- potassium hexachloroniobate(IV) (P4/mnc, No. 128), neutral Cl-site vacancy (1-fold site), 36-atom supercell, elemental reference states: r²SCAN+D3(BJ)-ATM (remark: doubtful: it includes the strain energy of another functional's geometry) formation energy 3.3 eV
- AlGa₂In₃P₆ (Pm, No. 6), neutral In-site vacancy (site 3 of 3), 24-atom supercell, elemental reference states: PBEsol+D3(BJ) (remark: doubtful: it includes the strain energy of another functional's geometry) formation energy 4.4 eV
- calcium metatantalate (C2/m, No. 12), neutral Ta-site vacancy, 36-atom supercell, elemental reference states: AM05 (remark: doubtful: it includes the strain energy of another functional's geometry) formation energy 13.5 eV
- Ca₂Ga₄NiRh₃ (P-4m2, No. 115), neutral Rh-on-Ga antisite (site 3 of 3), 30-atom supercell, elemental reference states: DFT-PBEsol formation energy 1.9 eV